First-principles data

When an O atom (bonded to 3 Ga; 1.82 Å from the defect) at interstitial H (charge -1; as a hydroxyl; nearest metals Ga at 2.2 Å, Ga at 2.3 Å, Ga at 2.6 Å, Zn at 2.7 Å and Ga at 2.8 Å) in amorphous InGaZnO4 (cooled at 270 K/ps) is calculated with HSE06 on r2SCAN geometries (remark: such values missed their lab check; a learned potential made the glass; metals trap two of the electrons, and in HSE06 such forms are almost never as stable as charge +1; includes a lasting rearrangement of the glass), the C_Q(¹⁷O) is 4.44 MHz.